Computed values

- ZrMoW₄ [F4̄3m]: r²SCAN bulk resistivity at room temperature 82.0 μΩ-cm
- CaMg₂Ni₂ [I4/mmm]: r²SCAN bulk resistivity at room temperature 11.4 μΩ-cm
- VRh [Cmmm]: PBEsol bulk resistivity at room temperature 22.5 μΩ-cm
- Mo₂Cu₃Ag₃ [Amm2], in the Mo₂Ru₃Ag₃ lattice: r²SCAN bulk resistivity at room temperature 111.2 μΩ-cm
- A15 V₃Co: r²SCAN bulk resistivity at room temperature 22.4 μΩ-cm
- Zr4Ag3In [P4/mmm]: PBEsol bulk resistivity at room temperature 25.4 μΩ-cm
- Ti4AgInN2 [P-6m2]: PBEsol bulk resistivity at room temperature 44.7 μΩ-cm
- Sr₂PdCuAs₂ [P6̄m2]: r²SCAN (remark: doubtful) bulk resistivity at room temperature 27.0 μΩ-cm
- NbCuZn [P6̄m2]: PBEsol bulk resistivity at room temperature 34.9 μΩ-cm
- YMgAl [P6̄2m]: r²SCAN bulk resistivity at room temperature 67.9 μΩ-cm
- Ni₃Sb [Pm3̄m]: r²SCAN bulk resistivity at room temperature 29.5 μΩ-cm
- CaCo₂Si₂ [I4/mmm]: PBEsol bulk resistivity at room temperature 11.7 μΩ-cm
- WRuNi2 [I-4m2]: PBEsol bulk resistivity at room temperature 20.4 μΩ-cm
- Ti3VC2Sb2 [P3m1]: PBEsol bulk resistivity at room temperature 20.1 μΩ-cm
- Ni₂CuAl₂ [P3m1]: PBEsol bulk resistivity at room temperature 11.4 μΩ-cm
- LaRu₃B₂ [P6/mmm]: PBEsol bulk resistivity at room temperature 31.4 μΩ-cm